Simulation summary

| Crystal | Case | Functional | Remark | C 1s binding energy (referenced to the vacuum level of the adsorbate-free surface, calibrated to one measured line) [eV] |
|---|---|---|---|---|
| α-cristobalite SiO$_2$(101) surface with 4.9 single silanol groups per nm² | C atom (in C8H11O2Si; bonded to 3 H and O; one of 2 alike) of the adsorbed product of the step O-H* + SiPh(OMe)3 → O-SiPh(OMe)2* + MeOH, coverage = 0.61/nm2 | r²SCAN ΔSCF on r²SCAN+rVV10 geometries | its lab check passed, but had no case like this; the product may have lower forms | 292.20 |